Simulation summary

crystal  symmetry  theory  first-neighbor distance r(Ge–As) [Å]  distance between nearest germanium atoms [Å]  first-neighbor distance r(Sn–As) [Å]
SnGe<sub>2</sub>As<sub>3</sub>  C2/m  r2SCAN+rVV10  2.46  2.46  2.61